First-principles data

r2SCAN+rVV10 gives a substrate-free film of 4 cation layers cut parallel to (0001) from a wurtzite-type AlN crystal (P63mc) (2×2 cell, with 1 × (N³⁻ added on the positive face and N³⁻ taken off on the negative face) per 33 Å² cell) (remark: not checked against measurements; unsure, as the film's gap is nearly or fully closed in r2SCAN+rVV10; rough, as the bare film leaves this phase) an energy change ΔE on adding charges to the faces of the bare film, per pair (negative if exothermic) of 4.663 eV. one-shot HSE06 on r2SCAN+rVV10 orbitals and geometries predicts that a free-standing (001) film of 6 cation layers cut from tetragonal (P42/nmc) HfO2 (indexed on a 3.6 × 3.6 × 5.2 Å cell, with 2 H2O taken up on each face per 25 Å² cell) (remark: the same calculation in r2SCAN+rVV10 missed its lab check; the film left that phase as it relaxed, and what it became depends on the search) has an average adsorption energy E_ads per H2O molecule, referenced to the clean slab (negative if favourable) of -1.364 eV. one-shot HSE06 on r2SCAN+rVV10 orbitals and geometries gives a polar o-phase (Pca21) Hf0.5Zr0.5O2 (001) film with 6 layers of metal ions and vacuum on both sides (polar axis c, Hf and Zr in alternate planes, with 2 × (O added as a peroxide) on each face per 26 Å² cell, faces named by its polarization as cut) (remark: not checked against measurements; the film left that phase as it relaxed, and what it became depends on the search; rough, as the bare film leaves this phase) an adsorption energy per O atom as peroxide, relative to the bare film and O2 (negative if favorable) of 0.506 eV. PBEsol on r2SCAN+rVV10 geometries gives a polar o-phase (Pca21) ZrO2 (001) film with 6 layers of metal ions and vacuum on both sides (polar c axis, 1 O replaced by NH per 27 Å² cell on each surface, faces labeled by the as-cut polarization) (remark: not checked against measurements; the film left that phase as it relaxed, and what it became depends on the search; rough, as the bare film leaves this phase) an E(products) − E(reactants) per O replaced by NH when the bare slab reacts with NH3 and liberates H2O of 0.779 eV.